A substitutional P impurity at the N site (P$_{\mathrm{N}}$) (site 3 of 3) in CHfN$_2$Ti$_2$ [P$\bar{3}$m1] (1 in 16) was studied in r2SCAN, where its N(E) within ~0.4 eV of E$_F$ equals 0.335 states/eV per atom.
Within LDA, AuNb$_2$Ta$_3$ [P4/mmm] is found to have a N(E) within ~0.4 eV of E$_F$ of 0.980 states/eV per atom.
K2NiF4-type SRO214 was studied in N12, where its N(E) within ~0.4 eV of E$_F$ equals 0.499 states/eV per atom.
Within r2SCAN+SOC, P$_3$Pd$_6$Y$_2$ [P31m] is found to have a N(E) within ~0.4 eV of E$_F$ of 0.415 states/eV per atom.
A neutral Au interstitial in WAs2 [C2/m] (36-atom cell) was studied in HSEsol, where its N(E) within ~0.4 eV of E$_F$ equals 0.269 states/eV per atom.
Within PBEsol, Fe substituting for Au (next to 9 Au and 3 Sn) in Au5Sn [R32] (1 in 20) is found to have a N(E) within ~0.4 eV of E$_F$ of 0.391 states/eV per atom, a spin polarization ratio near the Fermi energy of -31.39 %, a M$_{tot}$ per cell of 3.303 μB and a highest spin magnetic moment among all atomic sites of 2.995 μB.
Within TASK, a substitutional W impurity at the Hf site (W$_{\mathrm{Hf}}$) in Hf$_2$Pt$_9$Sc [P4/mmm] (1 in 8) is found to have a N(E) within ~0.4 eV of E$_F$ of 0.273 states/eV per atom.
A substitutional Al impurity at the Ge site (Al$_{\mathrm{Ge}}$) (site 2 of 3) in BaGe$_3$Sr [C2/c] (1 in 18) was studied in HSE06, where its N(E) within ~0.4 eV of E$_F$ equals 0.349 states/eV per atom.
FePd2Ni [P2/m] was studied in r2SCAN+rVV10, where its N(E) within ~0.4 eV of E$_F$ equals 0.782 states/eV per atom, its spin polarization ratio near the Fermi energy equals -61.28 % and its highest spin magnetic moment among all atomic sites equals 3.273 μB.
Within LDA, Ni$_4$Si$_3$Ti [Cmm2] is found to have a N(E) within ~0.4 eV of E$_F$ of 0.505 states/eV per atom.
AsSi$_2$Sr$_5$ [I4/mcm] was studied in HSE06, where its N(E) within ~0.4 eV of E$_F$ equals 0.252 states/eV per atom.
HfP$_4$V$_6$ [P$\bar{6}$m2] was studied in r2SCAN, where its N(E) within ~0.4 eV of E$_F$ equals 0.788 states/eV per atom.